DFT results

formula, symmetry, case, functional, result
Ni₂PdY₄Zn, "R-3m, #166", -, GGA-PBEsol, bulk modulus B 88 GPa
Br₂ClTi, "Amm2, #38", "biaxially strained by +1% in the (100) plane, cell otherwise fixed", PBEsol+DMFT, largest lasting magnetic moment of any d shell in the paramagnetic regime 0.515 μ_B; highest instantaneous on-site magnetic moment of the d electrons 1.431 μ_B; QP mass enhancement 1.647
InLi₄Sc₃Te₈, "C2/m, #12", -, HSE, CBM effective mass 0.23 m_e
AgAlO2, R-3m, on the lattice of AgGaO2, r²SCAN, elastic stiffness constant C33 373.4 GPa; elastic stiffness constant C44 27.09 GPa; isotropic Poisson ratio (VRH) 0.281; polycrystalline longitudinal elastic wave velocity vl 5.852 km s⁻¹; polycrystalline transverse sound velocity 3.227 km s⁻¹; Debye temperature derived from elastic moduli 467.3 K
O₁₁SrTa₄, "P6₃22, #182", +1% [1-100] uniaxial strain, GGA-PBEsol, harmonic average of the effective mass of holes over crystal directions 1.279 m_e; strain energy per atom 0.121 meV atom⁻¹; uniaxial stress (tension positive) 0.429 GPa
PtSe₆SnTi, "P3m1, #156", -1% [1-100] uniaxial strain, vdW-DF3-opt1, N(E) within ~0.2 eV of EF 0.203 states/eV per atom
As₆BiNa₃Se₁₂, "P-3, #147", -, GGA-PBEsol, atomic volume 25.7 A^3/atom
SrS (strontium sulfide), "Pm-3m, #221", external pressure of 1.5 GPa, r²SCAN, harmonic average of the effective mass of holes over crystal directions 0.441 m_e
Ga₃Y, "Pm-3m, #221", -, HSE, N(E) within ~0.4 eV of EF 0.375 states/eV per atom
MnPSr, "P4/nmm, #129", external pressure of 4.5 GPa, LDA, N(E) within ~0.2 eV of EF 0.758 states/eV per atom; electron spin polarization in an energy window around EF -35.58 %; maximum site-projected spin moment 1.294 μ_B; spin-orbit-induced magnetic anisotropy energy (positive for an easy axis) 0.095 meV atom⁻¹; magnetocrystalline anisotropy constant K (K > 0 for an easy axis) 0.800 MJ/m³; orbital magnetic moment of the most magnetic element 0.025 μ_B
Ti5W4, P-3m1, -, PET-OMat-S (machine-learned potential), isotropic shear modulus μ (Hill approximation) 30.98 GPa; polycrystalline Young's modulus (Hill) 87.23 GPa; elastic stiffness constant C11 203.0 GPa; elastic stiffness constant C12 133.2 GPa; elastic stiffness constant C13 136.0 GPa; elastic stiffness constant C33 202.6 GPa
WZn7, Fm-3m, -, LDA, isotropic Poisson ratio (VRH) 0.316; polycrystalline longitudinal elastic wave velocity vl 4.700 km s⁻¹; polycrystalline transverse sound velocity 2.436 km s⁻¹; Debye temperature derived from elastic moduli 340.7 K